bilayer of GaSe-type Ga2SeTe (Se-Ga-Ga-Te from the bottom) on GaSe-type Ga2SeTe (Te-Ga-Ga-Se from the bottom) in AbbA AbbA stacking, sites labeled bottom to top, uppercase for anions and lowercase for cations / LDA (remark: not checked against measurements) / ΔE vs. AbbA BccB stacking: 73.95 meV per unit cell / spacing of the atomic planes bounding the van der Waals gap: 3.849 angstrom